First-principles data

formula & case & theory & remark & O 1s binding energy shift in the initial-state approximation, relative to the O mean in the pristine film [eV] & initial-state ΔBE(O 1s) vs. the same atom without the defect [eV] \\
\hline
low-density amorphous InGaZnO$_4$ (5.53 g/cm³) & O atom (bonded to 1 In, 1 Ga and 1 Zn; 1.81 Å from the defect) at interstitial H (charge +1; as a hydroxyl; nearest metals In at 2.6 Å, In at 2.6 Å, Ga at 2.8 Å, Zn at 3.1 Å and In at 3.1 Å) & r2SCAN & not checked against measurements; a learned potential made the glass; includes a lasting rearrangement of the glass; without the cell's charged background, about 0.2 eV higher per unit of positive charge; with the core hole its sign may differ & 0.10 & 0.28 \\